Simulation summary

optB88-vdW//rev-vdW-DF2 gives N$_2$H$_4$* dissociation to 2 NH$_2$* on Rh(211) pre-covered with 5.6 Cl atoms/nm² (surface cell area 1.07 nm²) (remark: the same calculation in rev-vdW-DF2 missed its lab check on clean surfaces' barriers) an energy barrier for the surface reaction from the adsorbed initial state of 0.78 eV, a reverse activation energy relative to the separately adsorbed products of 1.57 eV and a change in transition-state energy from the clean surface, with both energies relative to the gas of 0.30 eV.
optB88-vdW//rev-vdW-DF2 gives the reaction Ir(cyclo[CH2CH2CHCHCH2CHCHCH])(MeCp)* → Ir(MeCp)* + cyclo[CH2CH2CHCHCH2CHCHCH]* on Ir(100) (remark: the same calculation in rev-vdW-DF2 missed its lab check; an adsorbate's ring lies on the surface, and has nearly left its metal; close to its periodic image, so may depend on the cell's size; DFT didn't follow the whole path) an energy barrier for the surface reaction from the adsorbed initial state of 1.04 eV.